Computed values

Q: What does HISS give for a near-interfacial V_Ge center in a SiO$_2$-on-Ge(001) stack (4.9 Å into the Ge from interface 1, at a site bonded to 4 Ge) (remark: one site in one model; one charge is only metastable; not converged with the cell's size; the same calculation in HSE06 missed its lab check)?
A: The thermodynamic charge-state transition energy (+1/0) from the top of the germanium valence band is -0.10 eV.

Task: estimate the DFT-HSE06 result for an O vacancy complexed with added fluorine near the interface of an Al$_2$O$_3$ film with its Ge(001) substrate (0.4 Å deep in a-Al$_2$O$_3$ from interface 1 (top (001) surface of Ge)) (remark: one site in one model; one charge is only metastable; includes a wider rearrangement of the stack; this method missed its lab check).
Answer: thermodynamic charge-state transition energy (-2/-3) from the top of the germanium valence band 0.76 eV

Q: What does DFT-HSE06 give for a near-interface O vacancy complexed with 2 H atoms at HfO$_2$/Ge(001) (0.4 Å deep in a-HfO$_2$ from interface 1 (top (001) surface of Ge)) (remark: one site in one model; a metastable level; includes a wider rearrangement of the stack; its rebonding leaves an atom further out short of a bond; this method missed its lab check)?
A: The thermodynamic charge-state transition energy (-1/-2) from the top of the germanium valence band is 0.60 eV.

Task: estimate the DFT-HSE06 result for a regular Ge-Ge bond with added O near the interface of nitrided GeO2 on Ge(001) (1.1 Å into the Ge from interface 2) (remark: one site in one model; one charge is only metastable; the defect moves or rebonds away from this site; this method missed its lab check).
Answer: thermodynamic charge-state transition energy (+1/0) from the top of the germanium valence band -1.24 eV